Within SCAN, trigonal Cd₂Zn₂STe₃ [P3m1, trigonal] is found to have a volume per atom of 29.1 Å3/atom.
ScAlO3 [P21/m] (+3% biaxial strain in the (100) plane, other dimensions held) was studied in DFT-PBEsol (remark: without LO-TO splitting), where its top zone-centre optical mode equals 744 cm-1.
Within AM05, TiNi5 [Cmmm] is found to have a DOS within ~0.2 eV of E_F of 1.049 states/eV per atom.
cubic BaCaAuSb [F-43m, cubic] was studied in DFT-PBEsol, where its softest optical mode frequency at q = 0 (negative if unstable) equals 44.04 cm-1 and its optical anisotropy Δn (n_e − n_o) equals 0.000.
HfTa3Ga2N2 [P3m1] was studied in DFT-HSE06, where its calculated electronic band gap equals 0.00 eV.
tetragonal TaRuAl [I4mm, tetragonal] was studied in DFT-PBEsol, where its direction-averaged ρλ equals 22.78 10⁻¹⁶ Ω m², its product of resistivity and electron mean free path in the ab plane equals 24.71 10⁻¹⁶ Ω m², its ρλ product along [001] equals 19.69 10⁻¹⁶ Ω m², its ν_H equals 0.294, its isotropic aggregate V_P equals 5.404 km s⁻¹ and its aggregate shear-wave velocity V_S equals 2.921 km s⁻¹.
orthorhombic MoRuIrSi₃ [Pmm2, orthorhombic] was studied in HISS, where its DOS within ~0.4 eV of E_F equals 0.352 states/eV per atom.
Pd2NiGa [P4/mmm] was studied in DFT-r2SCAN, where its DOS within ~0.2 eV of E_F equals 0.632 states/eV per atom, its mean Fermi speed equals 3.324 10⁵ m/s, its spin polarization near the Fermi level equals -67.13 %, its Hill-averaged shear modulus G_H equals 63.91 GPa, its aggregate Young's modulus Y (VRH) equals 171.5 GPa and its elastic constant C11 equals 247.0 GPa.
tetragonal AgCu [P4/nmm, tetragonal] was studied in DFT (LDA) (remark: doubtful), where its mean Fermi speed equals 9.919 10⁵ m/s.
Within DFT-PBEsol, monoclinic LaYTl₂Te₃S [Pm, monoclinic] is found to have a calculated lowest direct bandgap of 1.110 eV.
SrSnSe2 [Cm] was studied in DFT-r2SCAN, where its E_f equals -1.40 eV/atom.
Within PBEsol+SOC, hexagonal Ru₂Rh [P-6m2, hexagonal] is found to have a DOS within ~0.2 eV of E_F of 0.958 states/eV per atom.
YIn2S3 [P-3m1] (on the lattice of YSc2S3) was studied in DFT-HSE06, where its calculated electronic band gap equals 0.00 eV.
Within PET-OMAD-S (machine-learned potential), Mg3Hf4Zr2N3 [P-1] is found to have an incompressibility of 101 GPa.
Ba2Sr2P2O [I4/mmm] was studied in SevenNet-0+D3(BJ) (machine-learned potential) (remark: without LO-TO splitting), where its top zone-centre optical mode equals 297 cm-1.
Within DFT (LDA), 4H-Ge [P63/mmc] (remark: without LO-TO splitting) is found to have a top zone-centre optical mode of 289 cm-1. Experiment gives Ge (diamond, Fd-3m) a highest zone-centre phonon of 300.7 cm⁻¹ (single crystal, 298 K, Raman scattering).